DFT results

## In10N2As5PSb2 in Pm
DFT (r2SCAN) results
remark: doubtful: it includes the strain energy of another functional's geometry
formation energy: -0.12 eV/atom

## Hf3PTe3 in P2_1/m
r2SCAN+SOC results
density of states within about 0.4 eV of the Fermi level: 0.350 states/eV per atom